CaHO₂V (P4/mmm) (element: V) was studied in PBEsol+U+V (U and V by linear response), where its largest atomic magnetic moment from PBEsol+U+V equals 1.29 μB.
Within PBEsol+U+V (U and V by linear response), Co₂O₇P₂ (C2/m) is found to have a largest atomic magnetic moment from PBEsol+U+V of 2.63 μB.
Within PBEsol+U+V (U and V by linear response), Mn₂O₅S (I4₁/amd) (element: Mn) is found to have a largest atomic magnetic moment from PBEsol+U+V of 4.15 μB.
Within PBEsol+U+V (U and V by linear response), epsilon-FeHO₂ (Pmn2₁) (element: Fe) is found to have a largest atomic magnetic moment from PBEsol+U+V of 3.87 μB.
CrH₂O₂ (C2/m) (element: Cr) was studied in PBEsol+U+V (U and V by linear response), where its largest atomic magnetic moment from PBEsol+U+V equals 3.12 μB.
FeMoO₅P (C2/c) (element: Fe) was studied in PBEsol+U+V (U and V by linear response), where its largest atomic magnetic moment from PBEsol+U+V equals 3.44 μB.
LiO₂V (P6₃mc) (element: V) was studied in PBEsol+U+V (U and V by linear response), where its largest atomic magnetic moment from PBEsol+U+V equals 1.50 μB.
Within PBEsol+U+V (U and V by linear response), Co₃FeK₄O₈ (P4mm) (element: Co) is found to have a largest atomic magnetic moment from PBEsol+U+V of 3.55 μB.
Li₂O₇Os₂Sr (I4/mmm) (element: Os) was studied in PBEsol+U+V (U and V by linear response), where its largest atomic magnetic moment from PBEsol+U+V equals 1.14 μB.
YCrO4 (I41/amd) (element: Cr) was studied in PBEsol+U+V (U and V by linear response), where its largest atomic magnetic moment from PBEsol+U+V equals 0.83 μB.
Within PBEsol+U+V (U and V by linear response), BeFe(BF4)F3 (P1) is found to have a largest atomic magnetic moment from PBEsol+U+V of 3.38 μB.
Within PBEsol+U+V (U and V by linear response), CrF₆KPd (F4̄3m) (element: Pd) is found to have a largest atomic magnetic moment from PBEsol+U+V of 2.46 μB.